Calculated properties

| crystal | system | method | remark | infrared intensity per cell for polarization perpendicular to the surface [km/mol] |
|---|---|---|---|---|
| adsorbate-free Si(100) with tilted dimers in a p(2×2) arrangement | band of the antisymmetric C-H stretch of CH3 bonded to N (mixed with the antisymmetric C-H stretch of CH3 bonded to C; the higher in wavenumber of 2 such; 6 modes per cell) at the reacting site after the step Hf(NEtMe)4 → Hf(NEtMe)3* + NEtMe*, simulation cell of 1.2 nm² | PBEsol | not checked against measurements; the product may have lower forms | 13 |
| a-SiO₂ with 4.1 surface OH sites per nm² | band of the twist of SiH2 bonded to two O (mixed with the symmetric Si-O stretch of O bonded to two Si; motion of the slab's own bonds; one mode per cell) at the reacting site after the step O-H* + O-SiH3* → (O)2SiH2* + H2 (earlier: SiH3(NiPr2) binds at O-H and loses NiPr2 as HNiPr2), simulation cell of 1.5 nm² | PBEsol | not checked against measurements; one small patch, and a learned potential made the glass; the product may have lower forms; less sure, as it couples to atoms that were held | 1.4 |